Computed values

ωB97X-D3(BJ) predicts that the transition state of the gas-phase ligand exchange Ta(CH3)3Cl2 + GeH4 → TaH(CH3)2Cl2 + GeH3CH3 (singlet path) has a breaking Ta–C bond length of 2.36 Å, a Mayer bond order of the breaking Ta–C bond of 0.63, a breaking Ge–H bond length of 1.76 Å, a Mayer bond order of the breaking Ge–H bond of 0.36, a r(Ta–H) for the bond being formed of 1.83 Å and a MBO of the forming Ta–H bond of 0.51.

PBEsol gives the band of the symmetric Si-C stretch of CH3 bonded to Si (one mode per cell) at the reacting site after the step O-H* + SiMe3(NMe2) → O-SiMe3* + HNMe2 on amorphous InGaZnO4 with 6.9 OH per nm² (1.2 nm² cell) (remark: not checked against measurements; one small patch, and a learned potential made the glass; the product may have lower forms; rough, from few k-points) an integrated IR absorption intensity per cell, summed over both in-plane polarisations of 0.5 km/mol.

PBEsol predicts that the Σ = 5 (310) symmetric tilt boundary about [001] in fcc copper decorated with substitutional nickel (0.20 nm² of boundary per Ni atom, tensile test along the boundary normal at T = 0 K, in-plane lattice constants held fixed, 40-site bicrystal, shortest in-plane dimension 3.6 Å, boundary separation 12 Å) (remark: not checked against measurements; the boundary hardly binds this guest, so it's unlikely to reach this coverage; usually a few % past an instability) has an ideal tensile strength (maximum normal stress) of 18.6 GPa.

r2SCAN predicts that the Ti-N pair (Ti on Al's site and interstitial N) in RuAl in Pm-3m (CsCl type structure, 108-site supercell) (remark: not checked against measurements; only an order of magnitude, with no vibrational entropy) has a log₁₀ K_pair at 100 °C (dilute-limit equilibrium ratio of pair concentration to the product of isolated-solute concentrations, all per host atom) of 5.5 and a log₁₀ K_pair at 400 °C (dilute-limit equilibrium ratio of pair concentration to the product of isolated-solute concentrations, all per host atom) of 3.3.